Formula; Space group; System; Functional; Remark; Result
near-interfacial O_i defect in an a-HfO2/a-Al2O3 stack; -; 0.9 Å into the amorphous HfO2 from interface 1, bonded to 1 Hf + 1 O at charge +2, bonded to 2 Al + 1 Hf at charge -2; HSE; "one site in one model; this method missed its lab check"; isotropic O-17 hyperfine coupling of the atom with the most spin (charge state +2) -42.9 MHz
α-cristobalite SiO2(101) with 4.9 F per nm²; -; ligand transfer F* + CH3COOH → CH3COO* + HF, which hands CH3COO to a top Si atom (originally bonded to 3 O and 1 F), 1.63 nm² cell; ωB97M-V//r2SCAN+rVV10 with a CCSD(T) cluster correction; r2SCAN+rVV10 missed its lab check on barriers; "activation barrier (from the adsorbed state) 1.14 eV; transition-state energy (relative to the separated reactants) 0.62 eV; reverse barrier (from the adsorbed products) 0.66 eV; overall barrier (largest rise from any state to a later one, desorption included) 1.14 eV"
bare wurtzite ZnO(10-10); -; ordered monolayer of the carboxylic acid C7HF5O2 (R-COOH → RCOO* + H*, R = pentafluorophenyl, H* on a surface anion), 2.39 molecules per nm², 2 per cell; r2SCAN+rVV10 on rev-vdW-DF2 geometries; not checked against measurements; reaction energy per molecule (from the uncoated surface and the gas, negative if favourable) -3.08 eV
aqueous oxidation of the Si-Si bond of SiF-Si across the dimer of a nine-atom cage cut from Si(100) and capped with H (a cluster model of silicon) by HO2⁻; -; 3 further explicit waters, etchant at 1 mol/L, multistep oxidation; PBE0-D3(BJ)/SMD//B3LYP-D4; "this method missed its lab check; rough, as its top isn't a saddle"; "Gibbs energy barrier at 25 °C (largest rise from the reactants or any minimum reached first) 30.9 kJ/mol; log10 of the Eyring rate per bond in s⁻¹ (25 °C, 1 mol/L of etchant) 7.4"
non-crystalline Ga-Zn oxide of metal composition Ga:Zn = 1:2; -; "Ga atom (with a share of the trapped electrons; neighbours O at 1.89, 1.93 and 1.96 Å; nearest metal Ga at 2.52 Å; 1.64 Å from the defect) at an O vacancy with one H 2.8 Å away (charge -1; as H on metal; the missing O was bonded to 3 Ga; the metals nearest to the vacant site are Ga at 1.5 Å, Ga at 1.6 Å, Ga at 2.5 Å, Zn at 3.3 Å and Zn at 3.7 Å)"; HSE06 on r2SCAN geometries; "such values missed their lab check; a learned potential made the glass; metals trap two of the electrons, and in HSE06 such forms are almost never as stable as charge +1; the sign means little, as η is near 1"; "quadrupole coupling C_Q of ⁷¹Ga -22.3 MHz; field-gradient asymmetry η 0.99"
monoclinic O2Zr; P2_1/c; vacancy–Cl defect pair (V_O–Cl_O), charge +1, on the O site with 3 Zr at 2.05 to 2.16 Å; r²SCAN; such values missed their lab check, which had only other elements; "initial-state Zr 3d binding-energy shift from the perfect crystal (one atom 2.0 Å from the defect's centre) 0.15 eV; initial-state Zr 3d binding-energy shift from the perfect crystal (one atom 2.6 Å from the defect's centre) -0.10 eV; initial-state Zr 3d binding-energy shift from the perfect crystal (one atom 2.7 Å from the defect's centre) 0.29 eV; initial-state Zr 3d binding-energy shift from the perfect crystal (one atom 2.8 Å from the defect's centre) 0.30 eV; initial-state Zr 3d binding-energy shift from the perfect crystal (one atom 3.7 Å from the defect's centre) -0.39 eV"
monoclinic HfO2; P21/c; Zr on Hf's site next to a vacancy of O, charge +1, spin 1/2, on the O site with 3 Hf at a mean 2.08 Å, about C1 symmetry, nucleus: Hf with 6 O at 2.03 to 2.22 Å, 3.43 Å from the atom with the most spin; DD-PBE0 on HSE06 geometries; the isotropic part lacks core polarization; "isotropic ¹⁷⁷Hf hyperfine coupling a 55.1 MHz; axial ¹⁷⁷Hf hyperfine coupling b (A∥ = a + 2b) 8.94 MHz"
Si-Si oxidation in Si(SiH3)2F-SiH3 (Si cluster model) by aqueous H2O2 + HCl; -; 3 further explicit waters, etchant at 1 mol/L, its parts already together, one-step oxidation; PBE0-D3(BJ)/SMD//B3LYP-D4; this method missed its lab check; "Gibbs energy barrier at 25 °C (largest rise from the reactants or any minimum reached first) 98.7 kJ/mol; log10 of the Eyring rate per bond in s⁻¹ (25 °C, 1 mol/L of preassociated etchant) -4.5"
alpha-Ga2O3; -; S dopant on an O site, neutral, averaged over directions; PBEsol (partly with r2SCAN force constants) + T-matrix and Boltzmann transport; the same calculation in r2SCAN missed its lab check; "lattice thermal conductivity at 300 K (1e17 defects/cm³) 15.2 W/(m K); lattice thermal conductivity at 300 K (1e18 defects/cm³) 15.2 W/(m K); lattice thermal conductivity at 300 K (1e19 defects/cm³) 15.1 W/(m K); lattice thermal conductivity at 300 K (1e20 defects/cm³) 13.7 W/(m K); lattice thermal conductivity at 300 K (1e21 defects/cm³) 9.07 W/(m K)"
GaP; -; vacancy–O defect pair (V_Ga–O_P), charge 0, spin 1, about C3v symmetry, nucleus: Ga with 4 P at 2.34 to 2.37 Å, 2.34 Å from the atom with the most spin, mean of 3 alike; HSE; the isotropic part lacks core polarization; "isotropic ⁶⁹Ga hyperfine coupling a -23.4 MHz; axial ⁶⁹Ga hyperfine coupling b (A∥ = a + 2b) 0.84 MHz"
amorphous multicomponent oxide with In, Ga and Zn cations in a mole ratio of 3:1:1; -; O atom (neighbours Ga at 1.84 Å (which has 4 O), In at 2.17 Å (6 O), In at 2.19 Å (6 O)), defect-free, quenched sample 8, 1 eV broadening, energy scale calibrated to ZnO's measured peak; LAK with a full core hole on r2SCAN geometries; "not checked against measurements; a learned potential made the glass"; "peak cross-section of the O K-edge absorption (1st of 2 peaks) 1.25 Mb; peak cross-section of the O K-edge absorption (2nd of 2 peaks) 0.85 Mb"
product complex of the gas-phase silylation ScCp2Cl + SiH4 → Sc(SiH3)CpCl + CpH; -; singlet; r2SCAN-D4//ωB97X-D3(BJ); not checked against measurements; enthalpy at 298 K relative to the separated reactants 117.3 kJ/mol
AlH(CH3)2 on the CH3CH(CH3)O-modified Al3Ti(110) slab (aluminum termination, initial CH3CH(CH3)O surface density 3.6 per nm²); -; 1.4 nm² cell; optB88-vdW//rev-vdW-DF2; "the same calculation in rev-vdW-DF2 missed its lab check on clean surfaces; the layer rearranges into a higher form than its reference, and a lower one may exist; an adsorbed state may be short-lived"; adsorption energy (negative if bound) -0.95 eV
amorphous Ga-Zn oxide (Ga:Zn = 1:1); -; "O atom (bonded to 2 Ga and 1 Zn; to 3 Ga and 1 Zn without the defect; 3.91 Å from the defect) at interstitial H (charge -1; as a hydroxyl; nearest metals Ga at 2.4 Å, Ga at 2.6 Å, Zn at 2.7 Å, Ga at 2.8 Å and Ga at 2.8 Å)"; HSE06 on r2SCAN geometries; "such values missed their lab check; a learned potential made the glass; metals trap two of the electrons"; quadrupole coupling C_Q of ¹⁷O 5.52 MHz
additional yttrium atom in the amorphous Pd80Si20 matrix; -; relaxed from the largest voids, mean over sites; r²SCAN; "not checked against measurements; a learned potential made the glass"; "solution energy (against bulk Y) -1.88 eV; solution energy at the easiest hop's saddle (against bulk Y) -0.95 eV"
ordered AlSb0.125As0.875; F-43m; Bi dopant on an Al site, an ordered alloy, on the 16e site with 4 As neighbours at a mean 2.48 Å, with the pure elements as reservoirs; r2SCAN with HSE06 band edges; not checked against measurements; "formation energy with Fermi level in mid gap 2.43 eV; most stable charge with Fermi level in mid gap 0.00 e"
product complex of the gas-phase ligand exchange Co(tmeda)Cl2 + Zn(C2H5)2 → Co(tmeda)(C2H5)Cl + Zn(C2H5)Cl; -; "quartet; tmeda: tetramethylethylenediamine"; ωB97X-D3(BJ); -; "Zn-Cl distance (bond that the reaction forms) 2.22 Å; Zn-Cl Mayer bond order (bond that the reaction forms) 0.78"
HfN; Fm-3m; cleavage on the (111) plane, cut between atomic planes 1.31 Å apart, with N outermost on one side and Hf on the other; r²SCAN; r2SCAN probably overstates the clean faces' magnetism; "largest atomic magnetic moment (at a rigid opening of 2.6 Å) 0.45 μB; largest atomic magnetic moment (at a rigid opening of 3.6 Å) 0.41 μB; largest atomic magnetic moment (rigidly separated, far apart) 0.35 μB"
gaseous NHSiMe3; -; name: trimethylsilylaminyl radical; binary-encounter-Bethe (BEB) theory on G0W0 levels//ωB97X-D3(BJ); this method missed its lab check; peak total electron-impact ionization cross section 15.2 Å²
amorphous multicomponent oxide with In, Ga and Zn cations in a mole ratio of 2:3:1; -; "O atom (bonded to 2 In and 1 Ga; 2.58 Å from the defect) at an O vacancy holding two H (charge 0; as two H on metals; the missing O was bonded to 1 In, 2 Ga and 1 Zn; nearest metals Ga at 2.0 Å, Ga at 2.2 Å, In at 2.3 Å, Zn at 2.8 Å and Ga at 3.4 Å)"; LAK on r2SCAN geometries; "such values missed their lab check; a learned potential made the glass"; quadrupole coupling C_Q of ¹⁷O 4.44 MHz
In2O3 (cubic, Ia-3) with a substitutional P content of 9.5×10²⁰/cm³ (3.12% of In lattice sites); -; periodic array of neutral dopants, site beside 6 O, at the undoped r2SCAN lattice, site symmetry 2, no spin-orbit coupling; TASK on r2SCAN geometries; not checked against measurements; "calculated mean energy of the impurity band in the gap (above the valence band edge) 0.19 eV; calculated bottom of the impurity band in the gap (above the valence band edge) 0.03 eV; calculated top of the impurity band in the gap (above the valence band edge) 0.35 eV; filling of the impurity band in the gap 100 %; share on P of the impurity band in the gap 0.0 %; share on P's neighbors of the impurity band in the gap 35 %"
bare (110) surface of rutile SnO2; -; "etch step *SnBr + HBr(g) → *SnBr-Br + H (on 1 O) (HBr splitting its H-Br bond; once the site has reacted with 1 HBr), 1.29 nm² cell"; HSE06-D3(BJ)//r2SCAN+rVV10; "not checked against measurements; a higher saddle may lie on the way; sensitive to the slab's thickness; the saddle covers only a later part of the step"; "activation barrier (from the adsorbed state) 0.27 eV; transition-state energy (relative to the separated reactants) -0.18 eV; overall barrier (largest rise from any state to a later one) 0.27 eV"
bare Ag(111); -; "surface Ag atom (bonded to 9 Ag, and to Cl of the adsorbate; level with the adsorbate-free surface's top heavy atom; one of 3 alike) beside the adsorbed product of the step MoO2Cl2 → MoO2Cl* + Cl*, coverage 0.87 per nm²"; RPBE ΔSCF on r2SCAN+rVV10 geometries; "its lab check passed, but had no case like this; the product may have lower forms"; "core-level Ag 3d5/2 binding energy (from the Fermi level, calibrated to one measured line) 368.09 eV; core-level Ag 3d5/2 binding-energy shift (relative to the substrate's own line) -0.23 eV"
unpassivated Si(100) reconstructed into asymmetric dimers with p(2×2) periodicity; -; band of the symmetric Hf-C stretch of CH bonded to two C and Hf (one mode per cell) at the reacting site after the step HfCp(NMe2)3 → Hf(C5H5)(NMe2)2* + NMe2*, 1.2 nm² cell; rev-vdW-DF2; "not checked against measurements; the product may have lower forms"; infrared intensity (per cell, field normal to the surface) 0.3 km/mol